First-principles data

- SrYAgSe3 (Cmcm), S substituting for Se (5-fold site), 1 in 18: PET-MAD-S 1.6 (machine-learned potential) ΔE_sub -0.20 eV
- trigonal SnGe3C2 (P3m1): r2SCAN average volume per atom 17.0 Å3/atom
- Mn2Fe3Ga3 (Pmmm), neutral C interstitial, 32-atom cell, from the pure elements: PET-OMat-S (machine-learned potential) energy of formation -0.09 eV
- Y6In3O2 (I4/mmm), (101) surface, 4.6 Å film: r2SCAN electronic density of states near the Fermi level (within about 0.2 eV) 0.515 states/eV per atom
- CaAl2O4 (P21/m), Zr substituting for Al (site 2 of 2), 1 in 8: r2SCAN total magnetization of the cell 1 μB
- tetragonal Pd2Ag2Zn (I4/mmm): PET-OMAD-S (machine-learned potential) single-crystal elastic constant C44 76.33 GPa, Poisson's ratio from the Hill-averaged bulk and shear moduli 0.340, polycrystalline longitudinal elastic wave velocity vl 4.362 km/s, polycrystalline transverse sound velocity 2.146 km/s, θD from the mean sound velocity 290.8 K
- tetragonal Ba9In4 (I4/m), (101)-oriented surface, 16.2-Å-thick slab: LDA electronic density of states near the Fermi level (within about 0.2 eV) 1.069 states/eV per atom
- tetragonal EuAu2Ge2 (I4/mmm), (100)-oriented surface, 6.6-Å-thick slab: PBEsol spin polarisation near the Fermi level 57.80 %, highest spin magnetic moment among all atomic sites 6.871 μB
- tetragonal LaRuIrGa2 (I-4m2), (100)-oriented surface, 8.7-Å-thick slab: OFR2 (remark: doubtful: it includes the strain energy of another functional's geometry) E_surf 1.78 J m⁻²
- monoclinic Pd8Zn2Sb (C2/m), (110)-oriented surface, 11.6-Å-thick slab: r2SCAN electronic density of states near the Fermi level (within about 0.2 eV) 0.443 states/eV per atom
- V2Au3 (P4/nmm), Pd substituting for Au (site 2 of 3), 1 in 24: r2SCAN (remark: not the ground state; doubtful: the cells may be in different spin or electronic states, so their differences needn't come from the stated change) electronic density of states near the Fermi level (within about 0.4 eV) 0.678 states/eV per atom, spin polarisation near the Fermi level 38.24 %, total magnetization of the cell 23.36 μB, highest spin magnetic moment among all atomic sites 2.130 μB
- NaMg2InSe4 (I-42m), (100) surface, 15.6 Å film: HSE06 calculated electronic band gap 2.04 eV